formula & space group & functional & volume per atom [Å^3/atom] \\
\hline
intermetallic WRu$_{3}$ & I4/mmm, tetragonal & r2SCAN+SOC & 14.1 \\